Computed values

α-cristobalite SiO2(101) with single silanols (one OH per surface Si) at 4.9 per nm², reaction O-MoCl4* + H2O2 → O-MoCl3(OOH)* + HCl (co-reactant's ligand exchange; following O-H* + MoCl5 → O-MoCl4* + HCl; the grafted Mo is bonded to one O of the surface), 1.63 nm² surface cell; transition-state theory on RPBE//r²SCAN+rVV10 (remark: r2SCAN+rVV10 missed its lab check on barriers; a lower path may exist; the saddle may be that of another motion); log10 r (r in s⁻¹ per free site), from the gas phase at 1 Torr and 100 °C -5.1; log10 r (r in s⁻¹ per free site), from the gas phase at 1 Torr and 200 °C -3.7; log10 r (r in s⁻¹ per free site), from the gas phase at 1 Torr and 300 °C -2.8; log10 r (r in s⁻¹ per free site), from the gas phase at 1 Torr and 400 °C -2.1; common logarithm of the rate constant in s⁻¹ for the adsorbed reactant to cross the barrier at 100 °C 5.4; common logarithm of the rate constant in s⁻¹ for the adsorbed reactant to cross the barrier at 200 °C 7.2